Relaxed structures from a DFT study of Ir(CO) adsorbed on Al/Ir-terminated IrAl(110) precovered with 6.8 Al(CH3) per nm²

They can include metastable forms and reference structures, such as a clean host or a free molecule. Learned potentials proposed many of the starting structures, and made any amorphous part.

A slab (Al39C8H21Ir33O), relaxed in rev-vdW-DF2 with the first 32 atoms held:
102
Lattice="10.4141 0 0 -3.4714 9.8185 0 0 0 25" pbc="T T F"
Ir 0.868 1.227 6
Al 3.471 1.227 6
Ir 6.075 1.227 6
Al 8.678 1.227 6
Al 0 3.682 6
Ir 2.603 3.682 6
Al 5.207 3.682 6
Ir 7.81 3.682 6
Ir -0.868 6.136 6
Al 1.736 6.136 6
Ir 4.339 6.136 6
Al 6.943 6.136 6
Al -1.736 8.591 6
Ir 0.868 8.591 6
Al 3.471 8.591 6
Ir 6.075 8.591 6
Al 0 0 8.126
Ir 2.603 0 8.126
Al 5.207 0 8.126
Ir 7.81 0 8.126
Ir -0.868 2.455 8.126
Al 1.736 2.455 8.126
Ir 4.339 2.455 8.126
Al 6.943 2.455 8.126
Al -1.736 4.909 8.126
Ir 0.868 4.909 8.126
Al 3.471 4.909 8.126
Ir 6.075 4.909 8.126
Ir -2.603 7.364 8.126
Al 0 7.364 8.126
Ir 2.603 7.364 8.126
Al 5.207 7.364 8.126
Ir 2.63 3.668 10.242
Al 5.212 3.675 10.247
Al 1.728 6.143 10.236
Ir 4.361 6.115 10.233
Al 6.945 6.139 10.242
Ir -0.879 6.153 10.241
Ir 0.843 8.604 10.239
Ir 0.867 1.226 10.262
Al 3.478 1.222 10.253
Ir 6.067 1.231 10.271
Al 8.678 1.222 10.273
Al -0.006 3.689 10.255
Ir 7.811 3.676 10.252
Al -1.736 8.592 10.251
Al 3.471 8.586 10.253
Ir 6.078 8.593 10.254
Ir 0.838 4.877 12.337
Ir 2.608 7.396 12.316
Ir 7.787 0.022 12.399
Al 0.054 0.085 12.432
Al 6.947 2.445 12.427
Al 1.732 2.471 12.356
Al -1.737 4.93 12.407
Ir 6.081 4.879 12.417
Al 3.382 4.98 12.389
Ir -2.565 7.345 12.375
Al 5.17 7.298 12.399
Ir -0.827 9.807 12.449
Al 1.764 9.788 12.438
Ir 4.334 2.468 12.477
Ir 9.52 2.482 12.473
Al 0.06 7.315 12.479
Al 3.413 1.249 14.407
Al 0.128 3.782 14.367
Al 5.012 3.873 14.384
Ir 6.108 8.607 14.405
Al 8.683 1.165 14.5
Al 6.835 6.188 14.474
Al 3.568 8.171 14.473
Al -1.774 8.583 14.482
H -0.281 6.963 15.767
H 6.82 2.33 15.871
C -0.726 7.938 16.028
C 7.722 1.745 16.13
H 3.324 4.484 16.181
C 4.425 4.505 16.155
C 7.514 5.436 16.173
H -1.807 5.529 16.217
C 0.392 3.717 16.312
H 7.266 4.381 16.34
H 4.736 5.549 16.319
C 2.786 8.11 16.283
H 0.107 8.596 16.293
C 6.195 8.752 16.261
C 3.238 1.371 16.363
H 2.102 7.253 16.379
H 2.209 9.016 16.523
H 0.7 2.71 16.637
H 1.17 4.432 16.624
H 2.428 0.734 16.746
H 7.38 0.859 16.686
H 3.042 2.4 16.684
H 8.317 2.357 16.823
H 4.171 1.047 16.854
H -0.527 3.969 16.86
H -1.343 7.797 16.928
H 4.802 3.911 17
H 7.113 6.012 17.023
H 3.572 8.012 17.047
O 6.251 8.818 17.425

A slab (Al39C8H21Ir33O), relaxed in rev-vdW-DF2 with the first 32 atoms held:
102
Lattice="10.4141 0 0 -3.4714 9.8185 0 0 0 25" pbc="T T F"
Ir 0.868 1.227 6
Al 3.471 1.227 6
Ir 6.075 1.227 6
Al 8.678 1.227 6
Al 0 3.682 6
Ir 2.603 3.682 6
Al 5.207 3.682 6
Ir 7.81 3.682 6
Ir -0.868 6.136 6
Al 1.736 6.136 6
Ir 4.339 6.136 6
Al 6.943 6.136 6
Al -1.736 8.591 6
Ir 0.868 8.591 6
Al 3.471 8.591 6
Ir 6.075 8.591 6
Al 0 0 8.126
Ir 2.603 0 8.126
Al 5.207 0 8.126
Ir 7.81 0 8.126
Ir -0.868 2.455 8.126
Al 1.736 2.455 8.126
Ir 4.339 2.455 8.126
Al 6.943 2.455 8.126
Al -1.736 4.909 8.126
Ir 0.868 4.909 8.126
Al 3.471 4.909 8.126
Ir 6.075 4.909 8.126
Ir -2.603 7.364 8.126
Al 0 7.364 8.126
Ir 2.603 7.364 8.126
Al 5.207 7.364 8.126
Ir 2.626 3.666 10.239
Al 5.214 3.677 10.24
Ir 7.815 3.677 10.249
Al 1.722 6.137 10.23
Ir 4.362 6.115 10.226
Al 6.95 6.145 10.246
Ir -0.879 6.156 10.246
Ir 0.837 8.607 10.241
Al 3.473 8.586 10.246
Ir 0.869 1.223 10.273
Al 3.475 1.222 10.257
Ir 6.067 1.233 10.263
Al 8.678 1.221 10.274
Al -0.006 3.686 10.258
Al -1.733 8.597 10.262
Ir 6.083 8.592 10.256
Ir 0.837 4.869 12.34
Ir 2.596 7.382 12.295
Ir 7.779 0.017 12.388
Al 0.041 0.075 12.444
Al 6.95 2.443 12.428
Al 1.746 2.462 12.375
Al -1.733 4.927 12.406
Ir 6.093 4.883 12.402
Al 3.38 4.973 12.381
Al 5.158 7.281 12.387
Ir -2.552 7.359 12.395
Al 1.772 9.783 12.405
Ir 2.655 0.001 12.487
Ir 4.346 2.484 12.459
Ir 9.52 2.475 12.475
Al 0.053 7.312 12.505
Al 3.601 1.192 14.418
Al 0.142 3.76 14.369
Al 5.012 3.893 14.369
Ir 6.036 8.562 14.398
Al 8.695 1.141 14.5
Al 6.867 6.181 14.462
Al 3.521 8.127 14.463
Al -1.855 8.689 14.525
H 6.925 2.369 15.957
H 7.542 4.264 16.111
C 7.677 5.351 16.063
H -1.652 5.544 16.063
C 7.768 1.687 16.16
C 4.506 4.52 16.166
H 4.559 5.621 16.202
H 1.9 7.162 16.189
C 2.659 7.959 16.229
C 0.507 3.624 16.294
C -1.141 8.338 16.329
C 6.019 8.586 16.262
C 3.898 1.328 16.356
H 3.468 4.229 16.387
H -0.069 8.106 16.371
H 0.901 2.624 16.543
H 2.159 8.885 16.547
H 7.347 0.789 16.641
H 4.799 1.913 16.583
H 1.254 4.374 16.599
H 4.019 0.342 16.815
H -1.69 7.501 16.776
H 3.051 1.823 16.857
H 8.413 2.18 16.901
H -0.392 3.781 16.906
H 5.145 4.135 16.974
H 7.274 5.778 16.994
H 3.389 7.701 17.011
H -1.332 9.206 16.978
O 6.002 8.585 17.427

A slab (Al39C8H21Ir33O), relaxed in rev-vdW-DF2 with the first 32 atoms held:
102
Lattice="10.4141 0 0 -3.4714 9.8185 0 0 0 25" pbc="T T F"
Ir 0.868 1.227 6
Al 3.471 1.227 6
Ir 6.075 1.227 6
Al 8.678 1.227 6
Al 0 3.682 6
Ir 2.603 3.682 6
Al 5.207 3.682 6
Ir 7.81 3.682 6
Ir -0.868 6.136 6
Al 1.736 6.136 6
Ir 4.339 6.136 6
Al 6.943 6.136 6
Al -1.736 8.591 6
Ir 0.868 8.591 6
Al 3.471 8.591 6
Ir 6.075 8.591 6
Al 0 0 8.126
Ir 2.603 0 8.126
Al 5.207 0 8.126
Ir 7.81 0 8.126
Ir -0.868 2.455 8.126
Al 1.736 2.455 8.126
Ir 4.339 2.455 8.126
Al 6.943 2.455 8.126
Al -1.736 4.909 8.126
Ir 0.868 4.909 8.126
Al 3.471 4.909 8.126
Ir 6.075 4.909 8.126
Ir -2.603 7.364 8.126
Al 0 7.364 8.126
Ir 2.603 7.364 8.126
Al 5.207 7.364 8.126
Ir 6.053 1.231 10.246
Al 5.202 3.672 10.246
Ir 7.817 3.679 10.249
Al 1.741 6.137 10.246
Ir 4.367 6.122 10.226
Al 6.95 6.131 10.24
Ir 0.842 8.615 10.241
Al 3.466 8.603 10.23
Ir 6.097 8.575 10.239
Ir 0.872 1.228 10.273
Al 3.467 1.223 10.261
Al 8.672 1.231 10.258
Al 0.005 3.684 10.274
Ir 2.605 3.674 10.256
Ir -0.876 6.142 10.263
Al -1.73 8.59 10.257
Ir 7.838 0.042 12.339
Ir 2.583 7.365 12.295
Al 1.679 2.391 12.444
Ir 4.362 2.408 12.395
Al 6.927 2.446 12.406
Al -1.722 4.906 12.428
Ir 0.841 4.933 12.388
Ir 6.106 4.901 12.402
Al 3.532 4.983 12.387
Al 0.045 7.342 12.405
Al 5.116 7.429 12.381
Al 6.939 9.807 12.376
Ir 9.518 2.472 12.476
Ir 7.785 7.348 12.459
Ir -0.851 9.77 12.487
Al 1.802 9.786 12.505
Al 8.649 1.067 14.37
Ir 2.618 3.727 14.397
Al 6.678 6.251 14.369
Al -1.66 8.482 14.418
Al 3.34 1.307 14.524
Al 0.087 3.694 14.501
Al 5.14 3.739 14.462
Al 2.188 6.243 14.462
H -1.655 4.958 15.96
H 6.378 2.173 16.066
C 6.192 3.259 16.065
H 7.169 3.754 16.114
C -0.735 4.384 16.162
H 4.896 6.103 16.201
C 5.915 6.524 16.164
C 2.053 7.11 16.228
H 2.553 8.091 16.192
C 3.914 0.751 16.328
C 8.891 0.766 16.296
C 2.59 3.733 16.261
H 5.839 7.6 16.379
C -1.69 8.158 16.357
H 1.016 9.635 16.369
H 9.965 0.714 16.546
H 1.012 7.274 16.542
H -0.026 5.074 16.647
H -1.937 7.112 16.583
H 4.95 9.636 16.599
H 4.523 1.547 16.771
H -0.722 8.378 16.817
H 8.453 1.567 16.906
H -0.991 3.609 16.899
H -2.443 8.789 16.856
H 3.034 0.645 16.98
H 5.651 3.496 16.995
H 6.492 6.057 16.975
H 2.536 6.507 17.012
O 2.586 3.749 17.427
